Simulation summary

Crystal; Symmetry; System; Functional; E_surf [J/m²]
Mg4Te3S; Pmm2; (010) surface; r2SCAN+rVV10; 0.49
ZrRh4Ir; P4/mmm; (111) surface; r²SCAN; 2.55